Within LDA, layered hexagonal AlN is found to have an energy relative to the wurtzite structure of 97.43 meV/atom. InN (space group P6_3/mmc) was studied in LDA, where its energy relative to the wurtzite structure equals 338.2 meV/atom.